1. beta-tellurium(VI) oxide, O vacancy defect: DD-RSH-CAM (2+/+) defect level above the top of the valence band 2.75 eV, (2+/+) defect level below the bottom of the conduction band 1.32 eV, (+/0) defect level above the top of the valence band 3.15 eV, donor ionization energy (+/0) 0.91 eV, acceptor ionization energy (0/-) 3.18 eV, (0/-) defect level below the bottom of the conduction band 0.88 eV
2. beta-NaFeO2-type magnesium tin nitride, Li replacing Mg: r²SCAN with HSE06 band edges (remark: further charges may be stable) acceptor ionization energy (0/-) 0.74 eV, (0/-) defect level below the bottom of the conduction band 1.53 eV